First-principles data

1. HNEt2 adsorbed on bare RuAl(110), coverage 1.00 per nm², intact: r2SCAN+rVV10 adsorption-induced deformation energy of the surface 0.12 eV, E(adsorbate in adsorbed geometry) − E(relaxed free adsorbate) 0.28 eV, interaction energy of the deformed adsorbate and surface -1.90 eV, nonlocal dispersion contribution to the adsorption energy -0.50 eV
2. SiCl$_4$ adsorption on TiN(111) carrying a complete O overlayer in the positions of the next N plane, coverage 1.08 per nm², intact: r2SCAN+rVV10 (remark: an idealized termination) adsorption-induced deformation energy of the surface 0.00 eV, E(adsorbate in adsorbed geometry) − E(relaxed free adsorbate) 0.00 eV, interaction energy of the deformed adsorbate and surface -0.43 eV, nonlocal dispersion contribution to the adsorption energy -0.34 eV, zero-point energy change upon adsorption (ΔZPE) 0.01 eV, top harmonic vibrational wavenumber of the adsorbate 616 1/cm
3. atomic F adsorbed on fluorinated α-Al2O3(0001), with 5.1 terminal F and 5.1 bridging F per nm², coverage 0.73 per nm²: r2SCAN+rVV10 (remark: a bond of the surface opens) adsorption-induced deformation energy of the surface 2.09 eV, interaction energy of the deformed adsorbate and surface -3.48 eV, nonlocal dispersion contribution to the adsorption energy -0.08 eV, zero-point energy change upon adsorption (ΔZPE) 0.06 eV, top harmonic vibrational wavenumber of the adsorbate 771 1/cm
4. SiCl4 adsorbed on chlorinated monoclinic HfO2(-111), with 2.3 terminal Cl and 6.9 bridging Cl per nm², coverage 0.76 per nm², intact: r2SCAN+rVV10 adsorption-induced deformation energy of the surface 0.00 eV, E(adsorbate in adsorbed geometry) − E(relaxed free adsorbate) 0.00 eV, interaction energy of the deformed adsorbate and surface -0.36 eV, nonlocal dispersion contribution to the adsorption energy -0.28 eV, zero-point energy change upon adsorption (ΔZPE) 0.01 eV, top harmonic vibrational wavenumber of the adsorbate 617 1/cm
5. InMe3 adsorbed on a free monolayer of WS2, coverage 0.72 per nm², intact: r2SCAN+rVV10 adsorption-induced deformation energy of the surface 0.00 eV, E(adsorbate in adsorbed geometry) − E(relaxed free adsorbate) 0.04 eV, interaction energy of the deformed adsorbate and surface -0.60 eV, nonlocal dispersion contribution to the adsorption energy -0.37 eV
6. Mo(NMe2)4 adsorbed on Si0.5Ge0.5(100)-(2×1), with one H on each dimer atom, coverage 0.82 per nm², intact: r2SCAN+rVV10 (remark: the gap nearly closes, so it's sensitive to the cell and method; one random arrangement of the alloy) adsorption-induced deformation energy of the surface 0.01 eV, E(adsorbate in adsorbed geometry) − E(relaxed free adsorbate) 0.02 eV, interaction energy of the deformed adsorbate and surface -0.74 eV, nonlocal dispersion contribution to the adsorption energy -0.57 eV
7. Ta(NtBu)(NEt2)3 adsorbed on bare Cu(111), coverage 0.67 per nm², intact: r2SCAN+rVV10 adsorption-induced deformation energy of the surface 0.00 eV, E(adsorbate in adsorbed geometry) − E(relaxed free adsorbate) 0.18 eV, interaction energy of the deformed adsorbate and surface -1.75 eV, nonlocal dispersion contribution to the adsorption energy -1.17 eV
8. SiMe3(OMe) adsorbed on hydroxylated monoclinic ZrO2(-111), with 4.5 bridging OH per nm², coverage 0.75 per nm², intact: r2SCAN+rVV10 (remark: a bond of the surface opens) adsorption-induced deformation energy of the surface 0.35 eV, E(adsorbate in adsorbed geometry) − E(relaxed free adsorbate) 0.24 eV, interaction energy of the deformed adsorbate and surface -1.65 eV, nonlocal dispersion contribution to the adsorption energy -0.45 eV
9. CF$_4$/GaN(10-10) adsorption system with a bare substrate, coverage 1.01 per nm², intact: r2SCAN+rVV10 adsorption-induced deformation energy of the surface 0.00 eV, E(adsorbate in adsorbed geometry) − E(relaxed free adsorbate) 0.01 eV, interaction energy of the deformed adsorbate and surface -0.33 eV, nonlocal dispersion contribution to the adsorption energy -0.18 eV, zero-point energy change upon adsorption (ΔZPE) 0.01 eV, top harmonic vibrational wavenumber of the adsorbate 1271 1/cm
10. adsorbed HfCl$_4$ on hydroxylated anatase-TiO$_2$(001), 4.7 terminal OH/nm², coverage 0.78 per nm², intact: r2SCAN+rVV10 (remark: the real surface's reconstruction is left out) adsorption-induced deformation energy of the surface 3.57 eV, E(adsorbate in adsorbed geometry) − E(relaxed free adsorbate) 2.65 eV, interaction energy of the deformed adsorbate and surface -7.76 eV, nonlocal dispersion contribution to the adsorption energy -0.68 eV, zero-point energy change upon adsorption (ΔZPE) 0.03 eV, top harmonic vibrational wavenumber of the adsorbate 375 1/cm
11. Pt(MeCp)Me3 adsorbed on a free monolayer of MoS2, with one top S in 16 missing, coverage 0.72 per nm², intact: r2SCAN+rVV10 (remark: a bond of the surface opens) adsorption-induced deformation energy of the surface 0.00 eV, E(adsorbate in adsorbed geometry) − E(relaxed free adsorbate) 0.03 eV, interaction energy of the deformed adsorbate and surface -0.66 eV, nonlocal dispersion contribution to the adsorption energy -0.52 eV
12. BuOH adsorbed on bare RuO2(110), coverage 0.85 per nm², intact: r2SCAN+rVV10 (remark: the slab's magnetism is unchecked; the slab's magnetism is probably much exaggerated) adsorption-induced deformation energy of the surface 0.13 eV, E(adsorbate in adsorbed geometry) − E(relaxed free adsorbate) 0.19 eV, interaction energy of the deformed adsorbate and surface -2.51 eV, nonlocal dispersion contribution to the adsorption energy -0.55 eV
13. O$_3$ adsorbed on hydroxylated wurtzite ZnO(0001) with 5.6 bridging OH per nm², coverage 0.92 per nm², intact: r2SCAN+rVV10 (remark: the gap nearly closes, so it's sensitive to the cell and method; the slab has an unscreened polarization field; a bond of the surface opens) adsorption-induced deformation energy of the surface 0.78 eV, E(adsorbate in adsorbed geometry) − E(relaxed free adsorbate) 0.41 eV, interaction energy of the deformed adsorbate and surface -2.69 eV, nonlocal dispersion contribution to the adsorption energy -0.21 eV, zero-point energy change upon adsorption (ΔZPE) 0.02 eV, top harmonic vibrational wavenumber of the adsorbate 1033 1/cm
14. PhSH adsorbed on bare θ-TaN(0001), ending in Ta, coverage 1.12 per nm², intact: r2SCAN+rVV10 (remark: the surface is metastable, as it has a lower form; at best metastable, as a reacted form is lower in r2SCAN+rVV10) adsorption-induced deformation energy of the surface 0.26 eV, E(adsorbate in adsorbed geometry) − E(relaxed free adsorbate) 4.77 eV, interaction energy of the deformed adsorbate and surface -10.10 eV, nonlocal dispersion contribution to the adsorption energy -0.89 eV
15. N$_2$H$_4$ on an initially clean (111) surface of CoSi$_2$, topmost layers Si-Co-Si, coverage 0.91 per nm², intact: r2SCAN+rVV10 adsorption-induced deformation energy of the surface 0.05 eV, E(adsorbate in adsorbed geometry) − E(relaxed free adsorbate) 0.15 eV, interaction energy of the deformed adsorbate and surface -1.72 eV, nonlocal dispersion contribution to the adsorption energy -0.23 eV, zero-point energy change upon adsorption (ΔZPE) 0.09 eV, top harmonic vibrational wavenumber of the adsorbate 3456 1/cm
16. clean amorphous InGaZnO$_4$ with adsorbed CF$_2$, coverage 0.86 per nm², intact: r2SCAN+rVV10 (remark: one small patch, and a learned potential made the glass; at best metastable, as a reacted form is lower in r2SCAN+rVV10; a bond of the surface opens) adsorption-induced deformation energy of the surface 2.48 eV, E(adsorbate in adsorbed geometry) − E(relaxed free adsorbate) 0.25 eV, interaction energy of the deformed adsorbate and surface -5.73 eV, nonlocal dispersion contribution to the adsorption energy -0.15 eV, zero-point energy change upon adsorption (ΔZPE) 0.11 eV, top harmonic vibrational wavenumber of the adsorbate 1136 1/cm
17. Mo(CO)6 adsorbed on bare Cu2O(111), coverage 0.81 per nm², intact: r2SCAN+rVV10 (remark: partly dissociated, with a bond stretched by over 18%; a bond of the surface opens) adsorption-induced deformation energy of the surface 2.87 eV, E(adsorbate in adsorbed geometry) − E(relaxed free adsorbate) 2.35 eV, interaction energy of the deformed adsorbate and surface -6.63 eV, nonlocal dispersion contribution to the adsorption energy -0.77 eV
18. HCl on Ge(111) terminated by one Cl atom per surface Ge atom, coverage 0.80 per nm², intact: r2SCAN+rVV10 adsorption-induced deformation energy of the surface 0.00 eV, E(adsorbate in adsorbed geometry) − E(relaxed free adsorbate) 0.00 eV, interaction energy of the deformed adsorbate and surface -0.16 eV, nonlocal dispersion contribution to the adsorption energy -0.07 eV, zero-point energy change upon adsorption (ΔZPE) 0.02 eV, top harmonic vibrational wavenumber of the adsorbate 2921 1/cm
19. GeCl$_4$ adsorbed on a bare NiSi(010) slab, Pnma convention with the shortest lattice constant along b, coverage 0.89 per nm², intact: r2SCAN+rVV10 (remark: partly dissociated, with a bond stretched by over 18%; the thin slab distorts; the surface is metastable, as it has a lower form; at best metastable, as a reacted form is lower in r2SCAN+rVV10) adsorption-induced deformation energy of the surface 0.28 eV, E(adsorbate in adsorbed geometry) − E(relaxed free adsorbate) 4.27 eV, interaction energy of the deformed adsorbate and surface -7.26 eV, nonlocal dispersion contribution to the adsorption energy -0.57 eV, zero-point energy change upon adsorption (ΔZPE) 0.00 eV, top harmonic vibrational wavenumber of the adsorbate 414 1/cm
20. tBuNH2 adsorbed on bare Ru(0001), coverage 0.99 per nm², intact: r2SCAN+rVV10 adsorption-induced deformation energy of the surface 0.06 eV, E(adsorbate in adsorbed geometry) − E(relaxed free adsorbate) 0.08 eV, interaction energy of the deformed adsorbate and surface -1.78 eV, nonlocal dispersion contribution to the adsorption energy -0.52 eV
21. HexSH adsorbed on W(110), with half a layer of O in threefold hollows (2×1), coverage 0.88 per nm², intact: r2SCAN+rVV10 (remark: at best metastable, as a reacted form is lower in r2SCAN+rVV10) adsorption-induced deformation energy of the surface 0.21 eV, E(adsorbate in adsorbed geometry) − E(relaxed free adsorbate) 0.07 eV, interaction energy of the deformed adsorbate and surface -1.93 eV, nonlocal dispersion contribution to the adsorption energy -0.72 eV
22. GeH$_4$/Si(100)-(2×1)-Cl (one Cl bonded to each dimer atom), coverage 0.85 per nm², intact: r2SCAN+rVV10 adsorption-induced deformation energy of the surface 0.00 eV, E(adsorbate in adsorbed geometry) − E(relaxed free adsorbate) 0.00 eV, interaction energy of the deformed adsorbate and surface -0.14 eV, nonlocal dispersion contribution to the adsorption energy -0.10 eV, zero-point energy change upon adsorption (ΔZPE) 0.02 eV, top harmonic vibrational wavenumber of the adsorbate 2178 1/cm
23. atomic O adsorbed on α-cristobalite SiO2(101) with 4.9 Si-H per nm², coverage 0.61 per nm²: r2SCAN+rVV10 (remark: at best metastable, as a reacted form is lower in r2SCAN+rVV10; a bond of the surface opens) adsorption-induced deformation energy of the surface 3.48 eV, interaction energy of the deformed adsorbate and surface -4.74 eV, nonlocal dispersion contribution to the adsorption energy -0.08 eV, zero-point energy change upon adsorption (ΔZPE) 0.10 eV, top harmonic vibrational wavenumber of the adsorbate 939 1/cm
24. EtI adsorbed on bare monoclinic WO3(001), coverage 0.92 per nm², intact: r2SCAN+rVV10 adsorption-induced deformation energy of the surface 0.12 eV, E(adsorbate in adsorbed geometry) − E(relaxed free adsorbate) 0.00 eV, interaction energy of the deformed adsorbate and surface -0.95 eV, nonlocal dispersion contribution to the adsorption energy -0.36 eV
25. TMA on the clean Ti(0001) surface, coverage 0.84 per nm², intact: r2SCAN+rVV10 (remark: the slab's magnetism is unchecked; the slab's magnetism is probably much exaggerated; at best metastable, as a reacted form is lower in r2SCAN+rVV10) adsorption-induced deformation energy of the surface 0.32 eV, E(adsorbate in adsorbed geometry) − E(relaxed free adsorbate) 3.29 eV, interaction energy of the deformed adsorbate and surface -5.98 eV, nonlocal dispersion contribution to the adsorption energy -0.51 eV
26. HCl on an AlN(0001) slab with 75% as many F as top Al atoms, coverage 1.00 per nm², intact: r2SCAN+rVV10 (remark: the slab has an unscreened polarization field; at best metastable, as a reacted form is lower in r2SCAN+rVV10; a bond of the surface opens) adsorption-induced deformation energy of the surface 0.53 eV, E(adsorbate in adsorbed geometry) − E(relaxed free adsorbate) 0.21 eV, interaction energy of the deformed adsorbate and surface -1.94 eV, nonlocal dispersion contribution to the adsorption energy -0.16 eV, zero-point energy change upon adsorption (ΔZPE) 0.06 eV, top harmonic vibrational wavenumber of the adsorbate 1571 1/cm
27. In(NMe2)3 adsorbed on hydroxylated bixbyite In2O3(111), with 3.4 bridging OH per nm², coverage 0.56 per nm², intact: r2SCAN+rVV10 (remark: at best metastable, as a reacted form is lower in r2SCAN+rVV10; a bond of the surface opens) adsorption-induced deformation energy of the surface 1.31 eV, E(adsorbate in adsorbed geometry) − E(relaxed free adsorbate) 1.41 eV, interaction energy of the deformed adsorbate and surface -6.04 eV, nonlocal dispersion contribution to the adsorption energy -0.96 eV
28. H$_2$S on a free-standing MoSe$_2$ monolayer, coverage 0.66 per nm², intact: r2SCAN+rVV10 adsorption-induced deformation energy of the surface 0.00 eV, E(adsorbate in adsorbed geometry) − E(relaxed free adsorbate) 0.00 eV, interaction energy of the deformed adsorbate and surface -0.16 eV, nonlocal dispersion contribution to the adsorption energy -0.11 eV, zero-point energy change upon adsorption (ΔZPE) 0.03 eV, top harmonic vibrational wavenumber of the adsorbate 2693 1/cm
29. H$_2$Se on θ = 0.25 ML O (fcc hollows, 2×2) on Ir(111), coverage 0.98 per nm², intact: r2SCAN+rVV10 adsorption-induced deformation energy of the surface 0.09 eV, E(adsorbate in adsorbed geometry) − E(relaxed free adsorbate) 0.01 eV, interaction energy of the deformed adsorbate and surface -1.65 eV, nonlocal dispersion contribution to the adsorption energy -0.31 eV, zero-point energy change upon adsorption (ΔZPE) 0.08 eV, top harmonic vibrational wavenumber of the adsorbate 2299 1/cm
30. HCl adsorbed on hydroxylated hexagonal La$_2$O$_3$(0001) with 10.0 OH per nm², coverage 0.83 per nm², intact: r2SCAN+rVV10 (remark: one of several forms of this termination; the surface is metastable, as it has a lower form; at best metastable, as a reacted form is lower in r2SCAN+rVV10) adsorption-induced deformation energy of the surface 0.01 eV, E(adsorbate in adsorbed geometry) − E(relaxed free adsorbate) 0.00 eV, interaction energy of the deformed adsorbate and surface -0.20 eV, nonlocal dispersion contribution to the adsorption energy -0.10 eV, zero-point energy change upon adsorption (ΔZPE) 0.04 eV, top harmonic vibrational wavenumber of the adsorbate 2921 1/cm
31. BuSH adsorbed on bare NiAl(110), coverage 1.08 per nm², intact: r2SCAN+rVV10 adsorption-induced deformation energy of the surface 0.25 eV, E(adsorbate in adsorbed geometry) − E(relaxed free adsorbate) 0.05 eV, interaction energy of the deformed adsorbate and surface -1.26 eV, nonlocal dispersion contribution to the adsorption energy -0.42 eV
32. AsH$_3$/MgO(100) adsorption system with a bare substrate, coverage 0.71 per nm², intact: r2SCAN+rVV10 adsorption-induced deformation energy of the surface 0.01 eV, E(adsorbate in adsorbed geometry) − E(relaxed free adsorbate) 0.00 eV, interaction energy of the deformed adsorbate and surface -0.33 eV, nonlocal dispersion contribution to the adsorption energy -0.14 eV, zero-point energy change upon adsorption (ΔZPE) 0.04 eV, top harmonic vibrational wavenumber of the adsorbate 2203 1/cm